Simulation summary

Q: What does DD-r2SCAN give for Al-site W (W_{Al}) in alpha-Al₂O₃ (#167) (spin magnetic moments of 2 and 3 μB in charge states +1 and 0, respectively) (remark: a lower state was found; such values missed their lab check)?
A: The relaxation energy in charge state +1, from the equilibrium geometry of charge state 0 is 1.15 eV, the Huang–Rhys factor S for relaxation in charge state +1 from the geometry of charge state 0 is 12, the effective mode energy in charge state +1, one-dimensional +1/0 configuration coordinate is 86 meV, the relaxation energy in charge state 0, from the equilibrium geometry of charge state +1 is 1.17 eV, the Huang–Rhys factor S for relaxation in charge state 0 from the geometry of charge state +1 is 13 and the effective mode energy in charge state 0, one-dimensional +1/0 configuration coordinate is 86 meV.

Task: estimate the HISS result for Sn-site Ca (Ca_{Sn}) in rutile SnO₂ (#136) (spin-polarized, total moment 2 μB at charge state +2 and 3 μB at charge state +1, not the lowest-energy structure but a metastable one at charge state +2) (remark: may be a broken-symmetry spin state; the spin is unsure; such values missed their lab check).
Answer: relaxation energy in charge state +2, from the equilibrium geometry of charge state +1 1.32 eV, Huang–Rhys factor S for relaxation in charge state +2 from the geometry of charge state +1 40, effective mode energy in charge state +2, one-dimensional +2/+1 configuration coordinate 28 meV, relaxation energy in charge state +1, from the equilibrium geometry of charge state +2 1.43 eV, Huang–Rhys factor S for relaxation in charge state +1 from the geometry of charge state +2 39 and effective mode energy in charge state +1, one-dimensional +2/+1 configuration coordinate 32 meV

Task: estimate the DD-r2SCAN result for Si on Hf's site in HfZrO4 (Pc) (net spin 0 μB at charge 0 and 1 μB at charge -1, in a metastable form at charge -1) (remark: it has rearranged away from the named sites; from an extrapolated curve; such values missed their lab check).
Answer: relaxation energy in charge state -1, from the equilibrium geometry of charge state 0 0.89 eV and Huang–Rhys factor S for relaxation in charge state -1 from the geometry of charge state 0 20

Q: What does HISS give for Ag on Si's site in alpha-quartz SiO2 (P3221) (net spin 1 μB at charge -2 and 0 μB at charge -3, in a metastable form at charge -3) (remark: an unsure charge correction; such values missed their lab check)?
A: The relaxation energy in charge state -2, from the equilibrium geometry of charge state -3 is 2.02 eV and the relaxation energy in charge state -3, from the equilibrium geometry of charge state -2 is 1.54 eV.

Q: What does DD-r2SCAN give for a H interstitial (Hᵢ) in GaP (spin-polarized, total moment 0 μB at charge state +1 and 1 μB at charge state 0, not the lowest-energy structure but a metastable one at charge state 0) (remark: one charge is never the lowest (negative U); such values missed their lab check)?
A: The relaxation energy in charge state +1, from the equilibrium geometry of charge state 0 is 0.38 eV, the Huang–Rhys factor S for relaxation in charge state +1 from the geometry of charge state 0 is 14, the effective mode energy in charge state +1, one-dimensional +1/0 configuration coordinate is 26 meV, the relaxation energy in charge state 0, from the equilibrium geometry of charge state +1 is 0.21 eV, the Huang–Rhys factor S for relaxation in charge state 0 from the geometry of charge state +1 is 9.6 and the effective mode energy in charge state 0, one-dimensional +1/0 configuration coordinate is 20 meV.

Task: estimate the DD-r2SCAN result for the O self-interstitial (Oᵢ) in HfO₂ (#29) (spin-polarized, total moment 0 μB at charge state +2 and 1 μB at charge state +1, not the lowest-energy structure but a metastable one at charge state +2) (remark: a lower electronic state was found; one charge is never the lowest (negative U); such values missed their lab check).
Answer: relaxation energy in charge state +2, from the equilibrium geometry of charge state +1 1.53 eV and relaxation energy in charge state +1, from the equilibrium geometry of charge state +2 4.42 eV

Task: estimate the HISS result for O-site P (P_{O}) in ZnO (spin magnetic moments of 0 and 1 μB in charge states +7 and +6, respectively) (remark: it has rearranged away from the named sites; the same atoms are lower as another defect; an unsure charge correction; such values missed their lab check).
Answer: relaxation energy in charge state +7, from the equilibrium geometry of charge state +6 1.50 eV

Q: What does HSE06 give for a W–F defect pair (W_{In}–Fᵢ) in InGaZnO₄ (#10) (cation-ordered structure, In site coordinated by 6 O, average distance 2.19 Å, total magnetic moment 0 μB for q = +2 and 1 μB for q = +1, metastable configuration for q = +1) (remark: such values missed their lab check)?
A: The relaxation energy in charge state +2, from the equilibrium geometry of charge state +1 is 1.04 eV, the Huang–Rhys factor S for relaxation in charge state +2 from the geometry of charge state +1 is 29, the effective mode energy in charge state +2, one-dimensional +2/+1 configuration coordinate is 31 meV, the relaxation energy in charge state +1, from the equilibrium geometry of charge state +2 is 1.06 eV, the Huang–Rhys factor S for relaxation in charge state +1 from the geometry of charge state +2 is 31 and the effective mode energy in charge state +1, one-dimensional +2/+1 configuration coordinate is 29 meV.

Q: What does HSE06 give for Al-site Co (Co_{Al}) in AlN (spin magnetic moments of 5 and 4 μB in charge states +1 and 0, respectively) (remark: such values missed their lab check)?
A: The relaxation energy in charge state +1, from the equilibrium geometry of charge state 0 is 0.53 eV, the Huang–Rhys factor S for relaxation in charge state +1 from the geometry of charge state 0 is 6.0, the effective mode energy in charge state +1, one-dimensional +1/0 configuration coordinate is 77 meV, the relaxation energy in charge state 0, from the equilibrium geometry of charge state +1 is 0.55 eV, the Huang–Rhys factor S for relaxation in charge state 0 from the geometry of charge state +1 is 6.2 and the effective mode energy in charge state 0, one-dimensional +1/0 configuration coordinate is 80 meV.

Q: What does HSE06 give for a Hf–vacancy defect pair (Hf_{Si}–Vac_{N}) in beta-Si₃N₄ (#176) (N site in a shell of 3 Si, mean radius 1.74 Å, charge states -1 and -2 with net moments of 0 μB and 1 μB respectively, the -1 state being metastable) (remark: such values missed their lab check)?
A: The relaxation energy in charge state -1, from the equilibrium geometry of charge state -2 is 0.67 eV, the Huang–Rhys factor S for relaxation in charge state -1 from the geometry of charge state -2 is 13, the effective mode energy in charge state -1, one-dimensional -1/-2 configuration coordinate is 40 meV, the relaxation energy in charge state -2, from the equilibrium geometry of charge state -1 is 0.65 eV, the Huang–Rhys factor S for relaxation in charge state -2 from the geometry of charge state -1 is 13 and the effective mode energy in charge state -2, one-dimensional -1/-2 configuration coordinate is 39 meV.

Task: estimate the r²SCAN result for Tc on Zr's site in monoclinic ZrO2 (P21/c) (net spin 3 μB at charge 0 and 2 μB at charge -1) (remark: such values missed their lab check).
Answer: relaxation energy in charge state 0, from the equilibrium geometry of charge state -1 0.74 eV, Huang–Rhys factor S for relaxation in charge state 0 from the geometry of charge state -1 12, effective mode energy in charge state 0, one-dimensional 0/-1 configuration coordinate 53 meV, relaxation energy in charge state -1, from the equilibrium geometry of charge state 0 0.68 eV, Huang–Rhys factor S for relaxation in charge state -1 from the geometry of charge state 0 11 and effective mode energy in charge state -1, one-dimensional 0/-1 configuration coordinate 50 meV

Task: estimate the r²SCAN result for Hf-site Cu (Cu_{Hf}) in hafnon (HfSiO₄) (spin magnetic moments of 4 and 3 μB in charge states +1 and 0, respectively) (remark: the same atoms are lower as another defect; the spin is unsure; one charge would lose its carrier to a band; from an extrapolated curve; such values missed their lab check).
Answer: relaxation energy in charge state +1, from the equilibrium geometry of charge state 0 0.35 eV and Huang–Rhys factor S for relaxation in charge state +1 from the geometry of charge state 0 4.7

Task: estimate the DD-r2SCAN result for O-site N (N_{O}) in c-In₂O₃ (spin magnetic moments of 1 and 0 μB in charge states +2 and +1, respectively) (remark: one charge is never the lowest (negative U); such values missed their lab check).
Answer: relaxation energy in charge state +2, from the equilibrium geometry of charge state +1 1.30 eV, Huang–Rhys factor S for relaxation in charge state +2 from the geometry of charge state +1 38, effective mode energy in charge state +2, one-dimensional +2/+1 configuration coordinate 31 meV, relaxation energy in charge state +1, from the equilibrium geometry of charge state +2 1.43 eV, Huang–Rhys factor S for relaxation in charge state +1 from the geometry of charge state +2 38 and effective mode energy in charge state +1, one-dimensional +2/+1 configuration coordinate 35 meV

Task: estimate the HISS result for an As–P defect pair (As_{Si}–P_{C}) in 4H-SiC (hk configuration, C(h) and Si(k) sites, total magnetic moment 1 μ_B for q = +1 and 0 μ_B for q = 0) (remark: one charge is never the lowest (negative U); the same atoms are lower as another defect; such values missed their lab check).
Answer: relaxation energy in charge state +1, from the equilibrium geometry of charge state 0 0.81 eV, Huang–Rhys factor S for relaxation in charge state +1 from the geometry of charge state 0 22, effective mode energy in charge state +1, one-dimensional +1/0 configuration coordinate 34 meV, relaxation energy in charge state 0, from the equilibrium geometry of charge state +1 0.67 eV, Huang–Rhys factor S for relaxation in charge state 0 from the geometry of charge state +1 18 and effective mode energy in charge state 0, one-dimensional +1/0 configuration coordinate 35 meV

Q: What does HSE06 give for the As self-interstitial (Asᵢ) in GaAs (spin-polarized, total moment 1 μB at charge state 0 and 0 μB at charge state -1, not the lowest-energy structure but a metastable one at charge state 0) (remark: such values missed their lab check)?
A: The relaxation energy in charge state 0, from the equilibrium geometry of charge state -1 is 0.30 eV, the Huang–Rhys factor S for relaxation in charge state 0 from the geometry of charge state -1 is 36, the effective mode energy in charge state 0, one-dimensional 0/-1 configuration coordinate is 8 meV, the relaxation energy in charge state -1, from the equilibrium geometry of charge state 0 is 0.30 eV, the Huang–Rhys factor S for relaxation in charge state -1 from the geometry of charge state 0 is 23 and the effective mode energy in charge state -1, one-dimensional 0/-1 configuration coordinate is 12 meV.

Task: estimate the DD-r2SCAN result for a N–vacancy defect pair (N_{C}–Vac_{C}) in C (#227) (spin magnetic moments of 2 and 1 μB in charge states -1 and -2, respectively) (remark: such values missed their lab check).
Answer: relaxation energy in charge state -1, from the equilibrium geometry of charge state -2 0.11 eV, Huang–Rhys factor S for relaxation in charge state -1 from the geometry of charge state -2 1.3, effective mode energy in charge state -1, one-dimensional -1/-2 configuration coordinate 82 meV, relaxation energy in charge state -2, from the equilibrium geometry of charge state -1 0.11 eV, Huang–Rhys factor S for relaxation in charge state -2 from the geometry of charge state -1 1.3 and effective mode energy in charge state -2, one-dimensional -1/-2 configuration coordinate 85 meV

Task: estimate the HSE06 result for a Ga–vacancy defect pair (Ga_{Si}–Vac_{Ge}) in zinc-blende SiGe (#216) (ordered alloy, total magnetic moment 1 μB for q = 0 and 2 μB for q = -1) (remark: the same atoms are lower as another defect; the spin is unsure; such values missed their lab check).
Answer: relaxation energy in charge state 0, from the equilibrium geometry of charge state -1 0.13 eV, Huang–Rhys factor S for relaxation in charge state 0 from the geometry of charge state -1 16, effective mode energy in charge state 0, one-dimensional 0/-1 configuration coordinate 8 meV, relaxation energy in charge state -1, from the equilibrium geometry of charge state 0 0.21 eV, Huang–Rhys factor S for relaxation in charge state -1 from the geometry of charge state 0 20 and effective mode energy in charge state -1, one-dimensional 0/-1 configuration coordinate 11 meV

Task: estimate the r²SCAN result for Y-site Cu (Cu_{Y}) in bixbyite Y₂O₃ (Y site in a shell of 6 O, mean radius 2.28 Å, charge states 0 and -1 with net moments of 2 μB and 1 μB respectively, the -1 state being metastable) (remark: such values missed their lab check).
Answer: relaxation energy in charge state 0, from the equilibrium geometry of charge state -1 1.03 eV, Huang–Rhys factor S for relaxation in charge state 0 from the geometry of charge state -1 28, effective mode energy in charge state 0, one-dimensional 0/-1 configuration coordinate 31 meV, relaxation energy in charge state -1, from the equilibrium geometry of charge state 0 1.12 eV, Huang–Rhys factor S for relaxation in charge state -1 from the geometry of charge state 0 36 and effective mode energy in charge state -1, one-dimensional 0/-1 configuration coordinate 25 meV

Task: estimate the HISS result for a Fe–F defect pair (Fe_{Ga}–Fᵢ) in GaN (spin magnetic moments of 4 and 5 μB in charge states 0 and -1, respectively) (remark: the same atoms are lower as another defect; such values missed their lab check).
Answer: relaxation energy in charge state 0, from the equilibrium geometry of charge state -1 0.59 eV, Huang–Rhys factor S for relaxation in charge state 0 from the geometry of charge state -1 10, effective mode energy in charge state 0, one-dimensional 0/-1 configuration coordinate 53 meV, relaxation energy in charge state -1, from the equilibrium geometry of charge state 0 0.73 eV, Huang–Rhys factor S for relaxation in charge state -1 from the geometry of charge state 0 12 and effective mode energy in charge state -1, one-dimensional 0/-1 configuration coordinate 54 meV

Task: estimate the HSE06 result for a vacancy of Al in rhombohedral LaAlO3 (R-3c) (net spin 1 μB at charge 0 and 0 μB at charge -1) (remark: the same atoms are lower as another defect; one charge is never the lowest (negative U); from an extrapolated curve; such values missed their lab check).
Answer: relaxation energy in charge state 0, from the equilibrium geometry of charge state -1 1.34 eV and Huang–Rhys factor S for relaxation in charge state 0 from the geometry of charge state -1 51

Task: estimate the r²SCAN result for an As–C defect pair (As_{Ge}–C_{Ge}) in Ge (spin magnetic moments of 1 and 0 μB in charge states 0 and -1, respectively) (remark: the pair isn't bound at some charges; such values missed their lab check).
Answer: relaxation energy in charge state 0, from the equilibrium geometry of charge state -1 0.10 eV, Huang–Rhys factor S for relaxation in charge state 0 from the geometry of charge state -1 4.7, effective mode energy in charge state 0, one-dimensional 0/-1 configuration coordinate 22 meV, relaxation energy in charge state -1, from the equilibrium geometry of charge state 0 0.08 eV, Huang–Rhys factor S for relaxation in charge state -1 from the geometry of charge state 0 3.9 and effective mode energy in charge state -1, one-dimensional 0/-1 configuration coordinate 21 meV

Q: What does HSE06 give for Ge-site vanadium in argutite (GeO₂) (spin magnetic moments of 1 and 2 μB in charge states 0 and -1, respectively) (remark: such values missed their lab check)?
A: The relaxation energy in charge state 0, from the equilibrium geometry of charge state -1 is 0.89 eV, the Huang–Rhys factor S for relaxation in charge state 0 from the geometry of charge state -1 is 11, the effective mode energy in charge state 0, one-dimensional 0/-1 configuration coordinate is 80 meV, the relaxation energy in charge state -1, from the equilibrium geometry of charge state 0 is 0.89 eV, the Huang–Rhys factor S for relaxation in charge state -1 from the geometry of charge state 0 is 11 and the effective mode energy in charge state -1, one-dimensional 0/-1 configuration coordinate is 79 meV.

Q: What does DD-RSH-CAM give for Ge-site C (C_{Ge}) in Ge₄SeS₃ (#2) (ordered alloy, 2i site coordinated by 2 S and 1 Se, mean distance 2.47 Å) (remark: unreliable, as a larger cell changes the relaxation energy greatly)?
A: The Franck–Condon relaxation energy on electron trapping by the +1 charge state is 0.22 eV and the average phonon energy for electron capture in charge state +1 is 24 meV.

Task: estimate the HISS result for O-site Se (Se_{O}) in beta-Ga₂O₃ (#12) (3-fold Ga-coordinated O site, mean distance 1.91 Å, total magnetic moment 1 μB for q = +1 and 0 μB for q = 0) (remark: one charge is never the lowest (negative U); such values missed their lab check).
Answer: relaxation energy in charge state +1, from the equilibrium geometry of charge state 0 1.05 eV, Huang–Rhys factor S for relaxation in charge state +1 from the geometry of charge state 0 34, effective mode energy in charge state +1, one-dimensional +1/0 configuration coordinate 25 meV, relaxation energy in charge state 0, from the equilibrium geometry of charge state +1 1.14 eV, Huang–Rhys factor S for relaxation in charge state 0 from the geometry of charge state +1 36 and effective mode energy in charge state 0, one-dimensional +1/0 configuration coordinate 26 meV